Hf3TiO8 (Immm) by PBEsol -> mean distance from Hf to its 6 nearest neighbours 2.070 Å
LaSiGeTaO8 (I-4m2) by MACE-MPA-0+D3(BJ) (machine-learned potential) -> elastic Debye temperature 521.1 K